## Pd(100) slab, initially bare, with Cl surface coverage of 19.8 atoms per square nanometre, 1.21 nm² cell
r2SCAN+rVV10 results
remark: a rebuilt layer, which a real surface needn't reach; from a provisional projection; its electronic state is in doubt; r2SCAN+rVV10's magnetism here may be an artefact
⟨ICOHP⟩ of intact Pd–Pd back bonds prior to surface modification (lifted surface Pd bearing 4 added Cl): -1.06 eV
post-modification mean ICOHP of intact back-bonds to Pd, for lifted surface Pd bonded to 4 added Cl: -0.09 eV